compound	symmetry	case	functional	remark	workfunction [eV]
ZrTiCu	-	film with its surfaces parallel to the (110) planes, ≈9 Å thick, Cu → Au substitution at the outermost Cu sites	v2-sregTM	-	4.10
Mg3La3PdIn2	-	film with its surfaces parallel to the (10-10) planes, film thickness ~13 Å, plane indexed on the ordered lattice, Sn replacing the outermost In atoms	PBEsol	-	3.02
(110)-oriented Sc3AuAl2 surface	#123	4.8 Å slab	AM05	-	2.88
(010)-oriented TaRh6Pt5 surface	#65	5.8 Å slab	mBEEF	-	5.22
MgCu3Zn2	P63/mmc	(10-10) surface, 10.8 Å film	PBEsol	-	4.35
(100)-oriented MgAg2Cu surface	#119	9.8 Å slab	r2SCAN	-	3.95
Pd3In2As	Cmc21	(100) surface, 17.4 Å film	r2SCAN	doubtful: the cells may differ in a second way, such as a distortion that only some of them made, so their differences needn't come from the stated change	4.21
(100)-oriented TiSi surface	#65	9.0 Å slab	v2-sregTM	-	3.94
Rh3Ga	-	film with its surfaces parallel to the (111) planes, ~13 Å thick	HSE06	-	4.93
(100)-oriented Zr4IrGa surface	#97	6.6 Å slab	optB88-vdW	-	3.68
PtTa2S2Se4	-	Se-site P (P_{Se}) (3-fold site) in a sheet, 8.33% P doping	AM05	doubtful	5.43
BaIr4In6	-	film with its surfaces parallel to the (001) planes, film thickness ~10 Å, plane indexed on the ordered lattice, Ga replacing the outermost In atoms	PBEsol	-	3.96